First-principles data

| Crystal | System | Functional | Remark | Slope of the formation energy with tensile biaxial strain in the (001) plane (charge 0) [meV/%] | Slope of the formation energy with tensile strain under uniaxial stress along [100] (charge 0, minimum over orientations) [meV/%] | Slope of the formation energy with tensile strain under uniaxial stress along [100] (charge 0, maximum over orientations) [meV/%] |
|---|---|---|---|---|---|---|
| corundum (Al₂O₃) | rhenium substituting for aluminum, charge-state-specific ground-state geometry | HSE06 | the supercell may bias an open shell's anisotropy; not checked against measurements | -216 | -82 | -66 |